We ran r2SCAN meta-GGA on the Σ31 (651)[-111] symmetric tilt grain boundary in bcc Ta (remark: may depend on the cell's size) and found that its nearest-neighbour Ta–Ta spacing (minimum) is 2.61 Å.